When an O atom (bonded to 3 Ga; 2.97 Å from the defect) at interstitial H (charge +1; as a hydroxyl; nearest metals Ga at 2.3 Å, Ga at 2.5 Å, Ga at 2.6 Å, Ga at 2.7 Å and Ga at 2.9 Å) in amorphous In-Ga mixed oxide with a molar In-to-Ga ratio of 1:5 is calculated with r²SCAN (remark: such values missed their lab check; a learned potential made the glass), the ¹⁷O quadrupole coupling constant (C_Q) is 6.00 MHz and the electric field gradient asymmetry parameter is 0.12.

When SiCl₂(ads) → SiCl(ads) + Cl(ads) on the Rh(100) surface is calculated with optB88-vdW//rev-vdW-DF2 (remark: the same calculation in rev-vdW-DF2 missed its lab check; the saddle is mainly another motion than the bond's breaking), the barrier height from the adsorbed reactant to the transition state is 0.23 eV and the apparent activation barrier, referenced to the gas-phase reactant is -3.29 eV.

When CpH adsorbed on Al/Cu-terminated η2-CuAl(001) (axes b < c < a) is calculated with rev-vdW-DF2 (remark: this method missed its lab check on binding energies), the G_ads (harmonic), 10 Pa, 200 °C is -0.27 eV, the G_ads (harmonic), 10 Pa, 300 °C is 0.01 eV and the G_ads (harmonic), 10 Pa, 400 °C is 0.29 eV.

We ran harmonic transition-state theory on r²SCAN+rVV10//rev-vdW-DF2 on adsorbed AlI₂ → adsorbed AlI + adsorbed I on θ-CuAl₂(101) with Al/Cu termination (remark: the same calculation in rev-vdW-DF2 missed its lab check on barriers) and found that its log₁₀ of the forward rate constant kf (s⁻¹) at 200 °C is 10.5, its log₁₀ of the forward rate constant kf (s⁻¹) at 300 °C is 10.9, its log₁₀ of the forward rate constant kf (s⁻¹) at 400 °C is 11.1 and its lg(k_rev/s⁻¹) at 300 °C, site-normalised, unit coverages is 7.8.